First-principles data

Formula & System & Theory & Remark & Result \\
\hline
wurtzite GaN with Ca on 8.33% of the cation sites and Si on 8.33% of the cation sites & (0001) film at +2% biaxial strain, one quasi-random Ga40Ca4Si4N48 cell, single domain & r²SCAN & not checked against measurements & e33 1.06 C/m²; e31 -0.19 C/m²; e15 -0.17 C/m²; clamped-film piezoelectric coefficient e$_{31}$,f -0.52 C/m² \\
wurtzite GaN doped with 4.17% La on the cation sites & stress-free, one quasi-random Ga46La2N48 cell, single domain & LDA & not checked against measurements & e33 0.89 C/m²; e31 -0.49 C/m²; e15 -0.39 C/m²; clamped-film piezoelectric coefficient e$_{31}$,f -0.75 C/m² \\
Ga-doped polar orthorhombic Hf$_{0.5}$Zr$_{0.5}$O$_2$ (Pca2₁) with Ga on 12.5% of cation sites and charge-compensating vacancies on 3.12% of O sites & (111) film at +2% biaxial strain, one quasi-random Hf14Zr14Ga4O62 cell, single domain, axis 1 the long one and 3 along the polarization as counted from fluorite & GGA-PBEsol & not checked against measurements; the polar phase is strongly distorted & e33 -1.54 C/m²; e31 -1.75 C/m²; e32 -1.69 C/m²; e15 -0.21 C/m²; e24 0.90 C/m² \\
Sc-doped polar orthorhombic HfO$_2$ (Pca2₁) with Sc on 12.5% of cation sites and charge-compensating vacancies on 3.12% of O sites & (001) film at +2% biaxial strain, one quasi-random Hf28Sc4O62 cell, single domain, axis 1 the long one and 3 along the polarization as counted from fluorite & GGA-PBEsol & not checked against measurements & e33 -1.37 C/m²; e31 -2.13 C/m²; e32 -1.32 C/m²; e15 -0.29 C/m²; e24 0.46 C/m² \\
polar orthorhombic (Pca21) Hf0.5Zr0.5O2 with Ca on 3.12% of the cation sites and compensating vacancies on 1.56% of the O sites & (001) film at -2% biaxial strain, one quasi-random Zr16Hf15CaO63 cell, single domain, axis 1 the long one and 3 along the polarization as counted from fluorite & r²SCAN+rVV10 & not checked against measurements; functionals disagree widely & e33 -0.81 C/m² \\
wurtzite ZnO co-doped with Li (4.17% of cation sites) and B (4.17% of cation sites) & stress-free, one quasi-random Zn44Li2B2O48 cell, single domain & LDA & not checked against measurements & e33 1.26 C/m²; e31 -0.65 C/m²; e15 -0.52 C/m²; clamped-film piezoelectric coefficient e$_{31}$,f -1.28 C/m² \\
Sr-doped polar orthorhombic HfO$_2$ (Pca2₁) with Sr on 6.25% of cation sites and charge-compensating vacancies on 3.12% of O sites & stress-free, one quasi-random Hf30Sr2O62 cell, single domain, axis 1 the long one and 3 along the polarization as counted from fluorite & r²SCAN+rVV10 & not checked against measurements & e33 -1.40 C/m²; e31 -1.34 C/m²; e32 -1.65 C/m²; e15 -0.28 C/m²; e24 0.47 C/m² \\
wurtzite AlN co-doped with Zn (8.33% of cation sites) and Ti (8.33% of cation sites) & (0001) film at +2% biaxial strain, one quasi-random Al40Zn4Ti4N48 cell, single domain & r²SCAN & not checked against measurements & e33 2.17 C/m²; e31 -0.43 C/m²; e15 -0.12 C/m²; clamped-film piezoelectric coefficient e$_{31}$,f -1.29 C/m² \\